When vacancy-compensated Y-doped Hf₀.₇₅Zr₀.₂₅O₂ (monoclinic, P21/c) with 12.5% Y on cation sites and 3.12% vacancies on O sites (σ = 0, single SQS configuration, Hf₂₁Zr₇Y₄O₆₂) is calculated with DFT (LDA), the shortest edge of the pseudocubic cell is 5.108 Å, the middle edge of the pseudocubic cell is 5.161 Å and the longest edge of the pseudocubic cell is 5.255 Å.

We ran DFT-r2SCAN on a Ga atom (bonded to 4 O; 2.83 Å from the defect) at interstitial H (charge -1; as H on metal; nearest metals Ga at 1.6 Å, Ga at 2.6 Å, Ga at 2.7 Å, Ga at 2.8 Å and Zn at 2.9 Å) in amorphous Ga-Zn oxide (Ga:Zn = 5:1) (remark: such values missed their lab check; a learned potential made the glass; usually not the lowest form at this charge) and found that its quadrupole coupling C_Q of ⁷¹Ga is 5.5 MHz and its field-gradient asymmetry η is 0.80.

We ran DFT-PBEsol on F randomly substituted for N in tantalum heminitride (Ta₂N) [P3̄m1, trigonal] (concentration 9% on the nitrogen sublattice, 3.0 per 100 sites overall) (remark: many defects may have changed form on relaxing) and found that its typical distance from F to the nearest F is 4.35 Å, its typical distance from F to the nearest N is 2.95 Å, its typical distance from F to the nearest Ta is 2.13 Å, its typical distance from N to the nearest N is 3.04 Å, its typical distance from N to the nearest Ta is 2.14 Å and its typical distance from Ta to the nearest Ta is 2.91 Å.

When an O vacancy holding one H (charge -1; with two electrons trapped on metals) in InGaZnO₄ in the amorphous state is calculated with DFT-r2SCAN (remark: not checked against measurements; a learned potential made the glass; with the core hole its sign may differ; most sites may ionize in a larger cell; some sites aren't minima in HSE06; some sites include a lasting rearrangement of the glass; most sites are probably less stable than at charge +1), the scatter (1σ) of the initial-state O 1s binding-energy shift (among 66 sites, each averaged over the O within 4 Å of the defect, relative to the same atoms without it) is 0.09 eV.

When nickel incorporated on the aluminum sublattice in w-aluminium nitride (defect charge -2, spin moment 1 μB, 1×10²⁰ defects per cm³, phonon-electron scattering not included) is calculated with r2SCAN + T-matrix and Boltzmann transport (remark: this method missed its lab check on dopants that give free carriers; the defect's scattering is probably a little low; leaves out scattering by the defect's spin or reorientation), the mean phonon-defect scattering rate (2 THz) is 1.1 ns⁻¹, the mean phonon-defect scattering rate (3 THz) is 190 ns⁻¹, the mean phonon-defect scattering rate (4 THz) is 61 ns⁻¹, the mean phonon-defect scattering rate (6 THz) is 88 ns⁻¹, the mean phonon-defect scattering rate (8 THz) is 140 ns⁻¹ and the mean phonon-defect scattering rate (12 THz) is 140 ns⁻¹.

When the I-loss step SiI₂OCH(CH₂N(CH₃)₂)(CH₃)* → SiIOCH(CH₂N(CH₃)₂)(CH₃)* + I* on the mixed Ni/Si-terminated NiSi(010) slab (axes b < a < c) is calculated with harmonic transition-state theory on RPBE//rev-vdW-DF2 (remark: the surface itself rearranges; may include a sideways shift of the top layer, which this method favours), the log10 of the forward rate constant in s⁻¹ (200 °C) is 11.0, the log10 of the forward rate constant in s⁻¹ (300 °C) is 11.3 and the log10 of the forward rate constant in s⁻¹ (400 °C) is 11.5.

We ran HSE06 ΔSCF on r2SCAN+rVV10 geometries on a C atom (in C11H19O2Ti; bonded to 3 H and O) of the adsorbed product of the step O-Ti(C5Me5)(OMe)2* + H2O → O-Ti(C5Me5)(OH)(OMe)* + MeOH (earlier: Ti(C5Me5)(OMe)3 binds at O-H and loses OMe as MeOH) on hydroxylated anatase TiO₂(001) surface (4.7 terminal OH/nm²) (areal coverage of 0.78 per square nanometer) (remark: not checked against measurements; the real surface's full reconstruction is left out; the product may have lower forms) and found that its core-level C 1s binding-energy shift (relative to C bonded to 3 H and O in gaseous Ti(C5Me5)(OMe)3) is 0.36 eV.

We ran rev-vdW-DF2 on IrCl(CO)₃* → Ir(CO)₃* + Cl* on H-precovered Al/Ir-terminated IrAl(110) (7.8 H/nm²) (periodic surface cell of 1.02 square nanometres) (remark: this method missed its lab check on clean surfaces' barriers) and found that its energy of the transition state relative to the gas-phase reactant is -2.82 eV.

When the gas-phase dissociative ionization e⁻ + SbH(tBu)2 → Sb(tBu)2⁺ + H + 2 e⁻ is calculated with CCSD(T)//ωB97X-D3(BJ) (remark: not checked against measurements), the thermochemical threshold energy at 0 K is 9.89 eV.

We ran DFT-r2SCAN on Au-doped Σ3 (111)[11̄0] symmetric tilt grain boundary in bcc Mo (preferred segregation site, areal solute density 1/0.69 nm⁻²) and found that its shortest Au-Mo distance from the solute is 2.83 Å, its Bader charge of the Au solute is -1.07 e and its Voronoi volume of the Au solute is 18.6 Å³.

We ran PBEsol ΔSCF on r2SCAN geometries on a vacancy–hydrogen defect pair (Vac_Te–Hᵢ) in sphalerite-type cadmium(II) telluride (charge -1, atom: Cd with 1 Cd at 2.77 Å and 3 Te at 2.94 to 3.25 Å, 2.2 Å from the defect) (remark: such values missed their lab check, which had only other elements) and found that its core-level Cd 3d binding-energy shift (relative to the perfect crystal) is -0.58 eV.

When interstitial B atom in a symmetric Ru(0001)/amorphous Al₂O₃/Ru(0001) structure (1.5 Å from the outermost atomic plane of the electrode at interface 1, 10.5×10¹³ cm⁻²) is calculated with DFT-r2SCAN (remark: one site in one model), the number of Bader electrons that the electrode gains from the defect is 0.88, the length of the B atom's shortest bond, to O is 1.400 Å and the Bader charge of the B atom is 1.50 e.